Formula	Symmetry	Theory	Remark	Mean electron mass [electron masses]
Li₅PO	P4/mmm, No. 123	PBEsol+D3(BJ)	-	0.47
CsKCu₂Cd₂S₄	Cmm2, No. 35	BEEF-vdW	-	0.37
HgTa₂O₆	Imm2, No. 44	PBEsol	-	0.55
LiZn2AlO4	I-42m	r2SCAN	-	0.34
ScAl₄Sb₄P	I-4, No. 82	LDA	doubtful	0.59
LaAuO	P4/nmm, No. 129	r2SCAN+D4	-	0.32
AgZnScSe₃	Cm, No. 8	PBEsol	-	0.26
Ba₂PbSrO₄	Cmmm, No. 65	PBEsol	-	0.57
InAt₃	C2/m, No. 12	r2SCAN+D3(BJ)	doubtful	0.67
Lu₂Zr₂O₇	C2/m, No. 12	vdW-DF	-	0.54
Ca₃STe₂	I4/mmm, No. 139	rev-vdW-DF2	doubtful	0.36
Pb₂Sn₂HgS₅	Cm, No. 8	PBEsol	-	0.25